[r²SCAN with a full core hole] amorphous In-Ga-Zn oxide (In:Ga:Zn = 3:2:1), O atom (neighbours Ga at 1.87 Å (which has 4 O), In at 2.18 Å (6 O), In at 2.28 Å (6 O), In at 2.31 Å (6 O)), defect-free, quenched sample 5, 1 eV broadening, energy scale calibrated to ZnO's measured peak (remark: such values missed their lab check; a learned potential made the glass): O K-edge absorption threshold (taken at a cross-section of 0.25 Mb) = 532.21 eV, centre of gravity of the oxygen K-edge X-ray absorption spectrum over 528–548 eV = 538.45 eV, oxygen K-edge absorption peak energy (1st of 2 peaks) = 534.0 eV, O K-edge XAS peak position (peak 2 of 2) = 538.3 eV
[r²SCAN with half a core hole] amorphous oxide with a metal composition of In:Ga:Zn = 1:3:2, O atom (neighbours Ga at 1.88 Å (which has 4 O), Ga at 1.96 Å (5 O), In at 2.20 Å (5 O), Zn at 2.37 Å (5 O)), sample 5, generated by quenching, no defect introduced, smeared by 1 eV, energy axis anchored to the peak position measured for ZnO (remark: such values missed their lab check; a learned potential made the glass): O K-edge absorption threshold (taken at a cross-section of 0.25 Mb) = 532.16 eV, centre of gravity of the oxygen K-edge X-ray absorption spectrum over 528–548 eV = 539.01 eV, oxygen K-edge absorption peak energy (1st of 3 peaks) = 534.2 eV, O K-edge XAS peak position (peak 2 of 3) = 536.2 eV, position of the 3rd of 3 oxygen K-edge X-ray absorption peaks = 541.5 eV
[r²SCAN with a full core hole] a-InGaZnO4 (low density, 4.75 g/cc), O atom (neighbours Ga at 1.85 Å (which has 5 O), Ga at 1.85 Å (4 O), Zn at 2.08 Å (4 O)), sample 6, generated by quenching, no defect introduced, smeared by 1 eV, energy axis anchored to the peak position measured for ZnO (remark: such values missed their lab check; a learned potential made the glass): O K-edge absorption threshold (taken at a cross-section of 0.25 Mb) = 532.33 eV, centre of gravity of the oxygen K-edge X-ray absorption spectrum over 528–548 eV = 538.74 eV, oxygen K-edge absorption peak energy (1st of 2 peaks) = 534.7 eV, O K-edge XAS peak position (peak 2 of 2) = 545.5 eV
[r²SCAN with a full core hole] amorphous oxide with a metal composition of In:Ga:Zn = 2:1:1, O atom (neighbours Zn at 1.91 Å (which has 4 O), In at 2.09 Å (5 O), In at 2.16 Å (6 O), Ga at 2.31 Å (4 O); 2.34 Å from the defect) at an O vacancy (charge 0; the missing O was bonded to 1 In, 1 Ga and 2 Zn; nearest metals In at 1.5 Å, Ga at 1.8 Å, Zn at 1.8 Å, Zn at 2.8 Å and Ga at 3.7 Å), broadening of 1 eV, energy axis shifted so the ZnO peak matches experiment (remark: such values missed their lab check; a learned potential made the glass): O K-edge absorption threshold (taken at a cross-section of 0.25 Mb) = 531.48 eV, centre of gravity of the oxygen K-edge X-ray absorption spectrum over 528–548 eV = 538.47 eV, oxygen K-edge absorption peak energy (1st of 3 peaks) = 533.6 eV, O K-edge XAS peak position (peak 2 of 3) = 535.4 eV, position of the 3rd of 3 oxygen K-edge X-ray absorption peaks = 539.9 eV
[r²SCAN with a full core hole] amorphous oxide with a metal composition of In:Ga:Zn = 2:1:3, O atom (neighbours Ga at 1.86 Å (which has 4 O), Zn at 1.96 Å (4 O), Zn at 2.05 Å (4 O), In at 2.26 Å (6 O)), sample 3, generated by quenching, no defect introduced, smeared by 1 eV, energy axis anchored to the peak position measured for ZnO (remark: such values missed their lab check; a learned potential made the glass): O K-edge absorption threshold (taken at a cross-section of 0.25 Mb) = 532.51 eV, centre of gravity of the oxygen K-edge X-ray absorption spectrum over 528–548 eV = 538.60 eV, oxygen K-edge absorption peak energy (1st of 2 peaks) = 534.4 eV, O K-edge XAS peak position (peak 2 of 2) = 537.8 eV
[r²SCAN with half a core hole] amorphous oxide with a metal composition of In:Ga:Zn = 1:1:4, O atom (neighbours Ga at 1.84 Å (which has 4 O), Ga at 1.88 Å (5 O), Zn at 2.02 Å (5 O), Zn at 2.25 Å (5 O)), sample 6, generated by quenching, no defect introduced, smeared by 1 eV, energy axis anchored to the peak position measured for ZnO (remark: such values missed their lab check; a learned potential made the glass): O K-edge absorption threshold (taken at a cross-section of 0.25 Mb) = 532.42 eV, centre of gravity of the oxygen K-edge X-ray absorption spectrum over 528–548 eV = 539.37 eV, oxygen K-edge absorption peak energy (1st of 3 peaks) = 535.5 eV, O K-edge XAS peak position (peak 2 of 3) = 539.9 eV, position of the 3rd of 3 oxygen K-edge X-ray absorption peaks = 546.6 eV
[LAK with a full core hole on r²SCAN geometries] amorphous In-Ga-Zn oxide (In:Ga:Zn = 2:3:1), O atom (neighbours Ga at 1.90 Å (which has 3 O), In at 2.15 Å (6 O), In at 2.20 Å (5 O); 3.25 Å from the defect) at an O vacancy (charge 0; the missing O was bonded to 2 Ga and 1 Zn; nearest metals Ga at 1.6 Å, Ga at 1.7 Å, Zn at 2.7 Å, Ga at 3.4 Å and Zn at 3.5 Å), 1 eV broadening, energy scale calibrated to ZnO's measured peak (remark: such values missed their lab check; a learned potential made the glass): O K-edge absorption threshold (taken at a cross-section of 0.25 Mb) = 531.33 eV, centre of gravity of the oxygen K-edge X-ray absorption spectrum over 528–548 eV = 538.18 eV, oxygen K-edge absorption peak energy (1st of 3 peaks) = 533.4 eV, O K-edge XAS peak position (peak 2 of 3) = 536.1 eV, position of the 3rd of 3 oxygen K-edge X-ray absorption peaks = 542.5 eV
[LAK with a full core hole on r²SCAN geometries] a-In-Ga-O (cation ratio In:Ga = 3:1), O atom (neighbours In at 2.13 Å (which has 6 O), In at 2.21 Å (6 O), In at 2.31 Å (6 O), In at 2.64 Å (7 O)), sample 8, generated by quenching, no defect introduced, smeared by 1 eV, energy axis anchored to the peak position measured for ZnO (remark: such values missed their lab check; a learned potential made the glass): O K-edge absorption threshold (taken at a cross-section of 0.25 Mb) = 531.32 eV, centre of gravity of the oxygen K-edge X-ray absorption spectrum over 528–548 eV = 537.79 eV, oxygen K-edge absorption peak energy (1st of 2 peaks) = 533.0 eV, O K-edge XAS peak position (peak 2 of 2) = 536.0 eV
[r²SCAN with a full core hole] amorphous oxide with a metal composition of In:Ga:Zn = 1:4:1, O atom (neighbours Ga at 1.82 Å (which has 3 O), Ga at 1.84 Å (4 O); 2.78 Å from the defect) at an O vacancy (charge 0; the missing O was bonded to 1 In and 2 Ga; nearest metals Ga at 1.6 Å, Ga at 1.7 Å, In at 2.0 Å, Ga at 3.0 Å and Ga at 3.3 Å), broadening of 1 eV, energy axis shifted so the ZnO peak matches experiment (remark: such values missed their lab check; a learned potential made the glass): O K-edge absorption threshold (taken at a cross-section of 0.25 Mb) = 531.32 eV, centre of gravity of the oxygen K-edge X-ray absorption spectrum over 528–548 eV = 538.41 eV, oxygen K-edge absorption peak energy (1st of 4 peaks) = 532.3 eV, O K-edge XAS peak position (peak 2 of 4) = 537.2 eV, position of the 3rd of 4 oxygen K-edge X-ray absorption peaks = 541.4 eV, O K-edge XANES peak energy (peak 4 of 4) = 545.8 eV
[LAK with a full core hole on r²SCAN geometries] a-In-Zn-O (cation ratio In:Zn = 2:1), O atom (neighbours Zn at 1.92 Å (which has 4 O), In at 2.07 Å (6 O), In at 2.09 Å (5 O)), sample 4, generated by quenching, no defect introduced, smeared by 1 eV, energy axis anchored to the peak position measured for ZnO (remark: such values missed their lab check; a learned potential made the glass): O K-edge absorption threshold (taken at a cross-section of 0.25 Mb) = 531.21 eV, centre of gravity of the oxygen K-edge X-ray absorption spectrum over 528–548 eV = 538.40 eV, oxygen K-edge absorption peak energy (1st of 3 peaks) = 532.9 eV, O K-edge XAS peak position (peak 2 of 3) = 537.6 eV, position of the 3rd of 3 oxygen K-edge X-ray absorption peaks = 543.4 eV
[LAK with a full core hole on r²SCAN geometries] a-In-Zn-O (cation ratio In:Zn = 1:3), O atom (neighbours Zn at 1.96 Å (which has 4 O), Zn at 2.01 Å (4 O), Zn at 2.12 Å (5 O), In at 2.13 Å (5 O)), sample 7, generated by quenching, no defect introduced, smeared by 1 eV, energy axis anchored to the peak position measured for ZnO (remark: such values missed their lab check; a learned potential made the glass): O K-edge absorption threshold (taken at a cross-section of 0.25 Mb) = 531.69 eV, centre of gravity of the oxygen K-edge X-ray absorption spectrum over 528–548 eV = 538.21 eV, oxygen K-edge absorption peak energy (1st of 2 peaks) = 535.4 eV, O K-edge XAS peak position (peak 2 of 2) = 544.3 eV
[r²SCAN with half a core hole] amorphous oxide with a metal composition of In:Ga:Zn = 4:2:3, mean spectrum of 48 random O atoms, defect-free, 1 eV broadening, energy axis calibrated against the measured ZnO peak (remark: such values missed their lab check; a learned potential made the glass): O K-edge absorption threshold (taken at a cross-section of 0.25 Mb) = 531.70 eV, centre of gravity of the oxygen K-edge X-ray absorption spectrum over 528–548 eV = 538.78 eV, oxygen K-edge absorption peak energy (1st of 2 peaks) = 535.0 eV, O K-edge XAS peak position (peak 2 of 2) = 538.2 eV
[LAK with a full core hole on r²SCAN geometries] amorphous In-Ga-Zn oxide (In:Ga:Zn = 3:1:1), O atom (neighbours Ga at 1.86 Å (which has 4 O), Zn at 2.06 Å (5 O), In at 2.34 Å (6 O), In at 2.48 Å (5 O)), defect-free, quenched sample 6, 1 eV broadening, energy scale calibrated to ZnO's measured peak (remark: such values missed their lab check; a learned potential made the glass): O K-edge absorption threshold (taken at a cross-section of 0.25 Mb) = 531.73 eV, centre of gravity of the oxygen K-edge X-ray absorption spectrum over 528–548 eV = 538.35 eV, oxygen K-edge absorption peak energy (1st of 4 peaks) = 534.3 eV, O K-edge XAS peak position (peak 2 of 4) = 538.2 eV, position of the 3rd of 4 oxygen K-edge X-ray absorption peaks = 540.8 eV, O K-edge XANES peak energy (peak 4 of 4) = 545.3 eV
[LAK with a full core hole on r²SCAN geometries] a-In-Ga-O (cation ratio In:Ga = 1:1), O atom (neighbours Ga at 1.85 Å (which has 4 O), In at 2.10 Å (5 O), In at 2.18 Å (6 O); 3.98 Å from the defect) at an O vacancy (charge +2; the missing O was bonded to 3 Ga; nearest metals Ga at 2.0 Å, Ga at 2.2 Å, Ga at 2.3 Å, Ga at 3.2 Å and In at 3.5 Å), broadening of 1 eV, energy axis shifted so the ZnO peak matches experiment (remark: such values missed their lab check; a learned potential made the glass): O K-edge absorption threshold (taken at a cross-section of 0.25 Mb) = 531.44 eV, centre of gravity of the oxygen K-edge X-ray absorption spectrum over 528–548 eV = 538.32 eV, oxygen K-edge absorption peak energy (1st of 3 peaks) = 532.8 eV, O K-edge XAS peak position (peak 2 of 3) = 537.4 eV, position of the 3rd of 3 oxygen K-edge X-ray absorption peaks = 544.2 eV
[r²SCAN with a full core hole] a-In-Ga-O (cation ratio In:Ga = 2:1), O atom (neighbours In at 2.17 Å (which has 5 O), In at 2.18 Å (6 O), In at 2.18 Å (5 O), In at 2.29 Å (6 O)), sample 7, generated by quenching, no defect introduced, smeared by 1 eV, energy axis anchored to the peak position measured for ZnO (remark: such values missed their lab check; a learned potential made the glass): O K-edge absorption threshold (taken at a cross-section of 0.25 Mb) = 531.77 eV, centre of gravity of the oxygen K-edge X-ray absorption spectrum over 528–548 eV = 538.00 eV, oxygen K-edge absorption peak energy (1st of 2 peaks) = 533.5 eV, O K-edge XAS peak position (peak 2 of 2) = 537.5 eV
[r²SCAN with a full core hole] a-Ga-Zn-O (cation ratio Ga:Zn = 5:1), O atom (neighbours Ga at 1.77 Å (which has 4 O), Ga at 1.78 Å (4 O); 2.84 Å from the defect) at an O vacancy (charge +2; the missing O was bonded to 3 Ga; nearest metals Ga at 2.2 Å, Ga at 2.4 Å, Ga at 2.5 Å, Ga at 2.5 Å and Ga at 2.8 Å), broadening of 1 eV, energy axis shifted so the ZnO peak matches experiment (remark: such values missed their lab check; a learned potential made the glass; includes a lasting rearrangement of the glass): O K-edge absorption threshold (taken at a cross-section of 0.25 Mb) = 531.38 eV, centre of gravity of the oxygen K-edge X-ray absorption spectrum over 528–548 eV = 538.40 eV, oxygen K-edge absorption peak energy (1st of 5 peaks) = 533.8 eV, O K-edge XAS peak position (peak 2 of 5) = 535.5 eV, position of the 3rd of 5 oxygen K-edge X-ray absorption peaks = 540.6 eV, O K-edge XANES peak energy (peak 4 of 5) = 542.8 eV
[r²SCAN with half a core hole] a-In-Ga-O (cation ratio In:Ga = 1:5), O atom (neighbours Ga at 1.84 Å (which has 4 O), Ga at 1.88 Å (5 O), Ga at 2.07 Å (5 O)), sample 1, generated by quenching, no defect introduced, smeared by 1 eV, energy axis anchored to the peak position measured for ZnO (remark: such values missed their lab check; a learned potential made the glass): O K-edge absorption threshold (taken at a cross-section of 0.25 Mb) = 532.75 eV, centre of gravity of the oxygen K-edge X-ray absorption spectrum over 528–548 eV = 539.35 eV, oxygen K-edge absorption peak energy (1st of 4 peaks) = 534.6 eV, O K-edge XAS peak position (peak 2 of 4) = 536.2 eV, position of the 3rd of 4 oxygen K-edge X-ray absorption peaks = 539.9 eV, O K-edge XANES peak energy (peak 4 of 4) = 545.0 eV
[r²SCAN with a full core hole] amorphous In-Ga-Zn oxide (In:Ga:Zn = 1:1:2), O atom (of a hydroxyl; neighbours Zn at 1.99 Å (which has 4 O), In at 2.27 Å (6 O), In at 2.36 Å (6 O); H at 0.967 Å; 0.97 Å from the defect) at interstitial H (charge +1; as a hydroxyl; nearest metals Zn at 2.4 Å, In at 2.6 Å, In at 2.7 Å, Zn at 2.9 Å and Zn at 3.0 Å), 1 eV broadening, energy scale calibrated to ZnO's measured peak (remark: such values missed their lab check; a learned potential made the glass): O K-edge absorption threshold (taken at a cross-section of 0.25 Mb) = 533.15 eV, centre of gravity of the oxygen K-edge X-ray absorption spectrum over 528–548 eV = 539.26 eV, oxygen K-edge absorption peak energy (1st of 3 peaks) = 534.6 eV, O K-edge XAS peak position (peak 2 of 3) = 539.6 eV, position of the 3rd of 3 oxygen K-edge X-ray absorption peaks = 542.2 eV
[LAK with a full core hole on r²SCAN geometries] a-In-Zn-O (cation ratio In:Zn = 5:1), O atom (of a hydroxyl; neighbours In at 2.12 Å (which has 5 O), In at 2.21 Å (6 O); H at 0.993 Å; 0.99 Å from the defect) at interstitial H (charge +1; as a hydroxyl; nearest metals In at 2.6 Å, In at 2.7 Å, In at 2.8 Å, In at 2.9 Å and In at 3.1 Å), broadening of 1 eV, energy axis shifted so the ZnO peak matches experiment (remark: such values missed their lab check; a learned potential made the glass): O K-edge absorption threshold (taken at a cross-section of 0.25 Mb) = 532.88 eV, centre of gravity of the oxygen K-edge X-ray absorption spectrum over 528–548 eV = 539.08 eV, oxygen K-edge absorption peak energy (1st of 2 peaks) = 534.6 eV, O K-edge XAS peak position (peak 2 of 2) = 538.2 eV
[r²SCAN with half a core hole] amorphous Ga-Zn oxide (Ga:Zn = 1:1), O atom (neighbours Ga at 1.84 Å (which has 4 O), Ga at 1.85 Å (4 O), Ga at 2.01 Å (5 O)), defect-free, quenched sample 4, 1 eV broadening, energy scale calibrated to ZnO's measured peak (remark: such values missed their lab check; a learned potential made the glass): O K-edge absorption threshold (taken at a cross-section of 0.25 Mb) = 533.08 eV, centre of gravity of the oxygen K-edge X-ray absorption spectrum over 528–548 eV = 539.19 eV, oxygen K-edge absorption peak energy (1st of 2 peaks) = 535.5 eV, O K-edge XAS peak position (peak 2 of 2) = 538.1 eV
[LAK with a full core hole on r²SCAN geometries] amorphous oxide with a metal composition of In:Ga:Zn = 4:1:1, O atom (neighbours Ga at 1.86 Å (which has 4 O), Ga at 1.95 Å (4 O), Zn at 2.05 Å (4 O), In at 2.26 Å (6 O)), no defects, quench no. 7, restructured to lower energy, spectral broadening 1 eV, energy calibration based on the experimental peak position of ZnO (remark: such values missed their lab check; a learned potential made the glass): O K-edge absorption threshold (taken at a cross-section of 0.25 Mb) = 532.69 eV, centre of gravity of the oxygen K-edge X-ray absorption spectrum over 528–548 eV = 538.78 eV, oxygen K-edge absorption peak energy (1st of 2 peaks) = 534.5 eV, O K-edge XAS peak position (peak 2 of 2) = 539.2 eV
[LAK with a full core hole on r²SCAN geometries] amorphous In-Ga-Zn oxide (In:Ga:Zn = 1:3:6), O atom (of those within 4 Å) whose 1s level changes most at an O vacancy (charge 0) (remark: such values missed their lab check; a learned potential made the glass; some sites may ionize in a larger cell; some sites include a lasting rearrangement of the glass): ⟨E_onset⟩ of the O K edge (mean of 33 sites, σ_abs = 0.25 Mb, broadening 1 eV, aligned to exp. ZnO peak) = 531.81 eV, lowest site-resolved O K-edge NEXAFS onset (33 sites, threshold of 0.25 Mb, spectra broadened by 1 eV and calibrated to the experimental peak of ZnO) = 530.56 eV, maximum O K-edge absorption onset over 33 sites (cross-section threshold 0.25 Mb, 1 eV broadening, calibrated to the measured ZnO peak) = 532.95 eV, O K-edge NEXAFS onset scatter (1σ, N = 33 sites) = 0.53 eV, O K-edge XANES onset at 0.25 Mb (mean of the 3 sites with 1 Ga and 2 Zn nearest neighbours, broadened by 1 eV, energy scale aligned to the measured ZnO peak) = 532.00 eV
[LAK with a full core hole on r²SCAN geometries] amorphous Ga-Zn oxide (Ga:Zn = 2:1), O atom (neighbours Ga at 1.85 Å (which has 5 O), Zn at 1.88 Å (4 O), Zn at 1.95 Å (4 O)), defect-free, quenched sample 7, 1 eV broadening, energy scale calibrated to ZnO's measured peak (remark: such values missed their lab check; a learned potential made the glass): O K-edge absorption threshold (taken at a cross-section of 0.25 Mb) = 532.13 eV, centre of gravity of the oxygen K-edge X-ray absorption spectrum over 528–548 eV = 538.55 eV, oxygen K-edge absorption peak energy (1st of 4 peaks) = 534.7 eV, O K-edge XAS peak position (peak 2 of 4) = 537.0 eV, position of the 3rd of 4 oxygen K-edge X-ray absorption peaks = 541.2 eV, O K-edge XANES peak energy (peak 4 of 4) = 545.2 eV
[LAK with a full core hole on r²SCAN geometries] amorphous oxide with a metal composition of In:Ga:Zn = 10:1:1, O atom (neighbours In at 2.08 Å (which has 3 O), In at 2.12 Å (5 O), In at 2.26 Å (5 O), In at 2.52 Å (6 O); 2.87 Å from the defect) at an O vacancy (charge 0; the missing O was bonded to 4 In; nearest metals In at 1.4 Å, In at 2.1 Å, In at 2.2 Å, In at 2.5 Å and In at 3.8 Å), broadening of 1 eV, energy axis shifted so the ZnO peak matches experiment (remark: such values missed their lab check; a learned potential made the glass; it may ionize in a larger cell): O K-edge absorption threshold (taken at a cross-section of 0.25 Mb) = 531.24 eV, centre of gravity of the oxygen K-edge X-ray absorption spectrum over 528–548 eV = 537.96 eV, oxygen K-edge absorption peak energy (1st of 3 peaks) = 532.8 eV, O K-edge XAS peak position (peak 2 of 3) = 535.8 eV, position of the 3rd of 3 oxygen K-edge X-ray absorption peaks = 538.8 eV
[LAK with a full core hole on r²SCAN geometries] amorphous In-Ga oxide (In:Ga = 1:2), O atom (neighbours Ga at 1.83 Å (which has 5 O), Ga at 1.93 Å (5 O), In at 2.16 Å (6 O)), defect-free, quenched sample 6, 1 eV broadening, energy scale calibrated to ZnO's measured peak (remark: such values missed their lab check; a learned potential made the glass): O K-edge absorption threshold (taken at a cross-section of 0.25 Mb) = 532.44 eV, centre of gravity of the oxygen K-edge X-ray absorption spectrum over 528–548 eV = 538.84 eV, oxygen K-edge absorption peak energy (1st of 4 peaks) = 534.3 eV, O K-edge XAS peak position (peak 2 of 4) = 535.6 eV, position of the 3rd of 4 oxygen K-edge X-ray absorption peaks = 538.9 eV, O K-edge XANES peak energy (peak 4 of 4) = 543.4 eV
[r²SCAN with a full core hole] a-In-Zn-O (cation ratio In:Zn = 1:1), O atom (neighbours Zn at 1.87 Å (which has 4 O), Zn at 1.95 Å (4 O), In at 2.03 Å (5 O)), sample 5, generated by quenching, no defect introduced, smeared by 1 eV, energy axis anchored to the peak position measured for ZnO (remark: such values missed their lab check; a learned potential made the glass): O K-edge absorption threshold (taken at a cross-section of 0.25 Mb) = 530.84 eV, centre of gravity of the oxygen K-edge X-ray absorption spectrum over 528–548 eV = 538.56 eV, oxygen K-edge absorption peak energy (1st of 4 peaks) = 533.8 eV, O K-edge XAS peak position (peak 2 of 4) = 536.9 eV, position of the 3rd of 4 oxygen K-edge X-ray absorption peaks = 542.4 eV, O K-edge XANES peak energy (peak 4 of 4) = 545.0 eV
[r²SCAN with half a core hole] a-Ga-Zn-O (cation ratio Ga:Zn = 1:2), O atom (neighbours Zn at 1.90 Å (which has 4 O), Zn at 1.90 Å (4 O), Zn at 1.91 Å (4 O)), sample 3, generated by quenching, no defect introduced, smeared by 1 eV, energy axis anchored to the peak position measured for ZnO (remark: such values missed their lab check; a learned potential made the glass): O K-edge absorption threshold (taken at a cross-section of 0.25 Mb) = 531.24 eV, centre of gravity of the oxygen K-edge X-ray absorption spectrum over 528–548 eV = 538.79 eV, oxygen K-edge absorption peak energy (1st of 3 peaks) = 536.8 eV, O K-edge XAS peak position (peak 2 of 3) = 539.7 eV, position of the 3rd of 3 oxygen K-edge X-ray absorption peaks = 541.9 eV
[r²SCAN with a full core hole] amorphous oxide with a metal composition of In:Ga:Zn = 2:2:1, mean spectrum of 64 random O atoms, defect-free, 1 eV broadening, energy axis calibrated against the measured ZnO peak (remark: such values missed their lab check; a learned potential made the glass): O K-edge absorption threshold (taken at a cross-section of 0.25 Mb) = 531.92 eV, centre of gravity of the oxygen K-edge X-ray absorption spectrum over 528–548 eV = 538.49 eV, energy of the absorption maximum in the single-peaked O K-edge spectrum = 534.0 eV
[LAK with a full core hole on r²SCAN geometries] a-In-Zn-O (cation ratio In:Zn = 1:5), O atom (neighbours Zn at 1.84 Å (which has 4 O), Zn at 1.96 Å (4 O), Zn at 2.00 Å (5 O), In at 2.54 Å (5 O)), sample 2, generated by quenching, no defect introduced, smeared by 1 eV, energy axis anchored to the peak position measured for ZnO (remark: such values missed their lab check; a learned potential made the glass): O K-edge absorption threshold (taken at a cross-section of 0.25 Mb) = 531.48 eV, centre of gravity of the oxygen K-edge X-ray absorption spectrum over 528–548 eV = 538.57 eV, oxygen K-edge absorption peak energy (1st of 4 peaks) = 532.9 eV, O K-edge XAS peak position (peak 2 of 4) = 536.6 eV, position of the 3rd of 4 oxygen K-edge X-ray absorption peaks = 541.5 eV, O K-edge XANES peak energy (peak 4 of 4) = 546.8 eV
[r²SCAN with a full core hole] a-Ga-Zn-O (cation ratio Ga:Zn = 1:5), O atom (neighbours Ga at 1.84 Å (which has 4 O), Zn at 1.98 Å (4 O), Zn at 2.00 Å (4 O)), sample 7, generated by quenching, no defect introduced, smeared by 1 eV, energy axis anchored to the peak position measured for ZnO (remark: such values missed their lab check; a learned potential made the glass): O K-edge absorption threshold (taken at a cross-section of 0.25 Mb) = 532.04 eV, centre of gravity of the oxygen K-edge X-ray absorption spectrum over 528–548 eV = 538.52 eV, oxygen K-edge absorption peak energy (1st of 2 peaks) = 536.5 eV, O K-edge XAS peak position (peak 2 of 2) = 547.2 eV
[r²SCAN with a full core hole] a-In-Zn-O (cation ratio In:Zn = 1:2), O atom (neighbours Zn at 2.01 Å (which has 4 O), Zn at 2.04 Å (5 O), In at 2.16 Å (6 O), In at 2.17 Å (5 O)), sample 6, generated by quenching, no defect introduced, smeared by 1 eV, energy axis anchored to the peak position measured for ZnO (remark: such values missed their lab check; a learned potential made the glass): O K-edge absorption threshold (taken at a cross-section of 0.25 Mb) = 531.77 eV, centre of gravity of the oxygen K-edge X-ray absorption spectrum over 528–548 eV = 538.42 eV, oxygen K-edge absorption peak energy (1st of 2 peaks) = 533.7 eV, O K-edge XAS peak position (peak 2 of 2) = 537.5 eV
[r²SCAN with half a core hole] Ga2O3 with an amorphous structure, O atom (neighbours Ga at 1.76 Å (which has 4 O), Ga at 1.83 Å (5 O)), sample 5, generated by quenching, no defect introduced, smeared by 1 eV, energy axis anchored to the peak position measured for ZnO (remark: such values missed their lab check; a learned potential made the glass): O K-edge absorption threshold (taken at a cross-section of 0.25 Mb) = 531.45 eV, centre of gravity of the oxygen K-edge X-ray absorption spectrum over 528–548 eV = 538.69 eV, oxygen K-edge absorption peak energy (1st of 5 peaks) = 535.1 eV, O K-edge XAS peak position (peak 2 of 5) = 536.6 eV, position of the 3rd of 5 oxygen K-edge X-ray absorption peaks = 542.0 eV, O K-edge XANES peak energy (peak 4 of 5) = 545.3 eV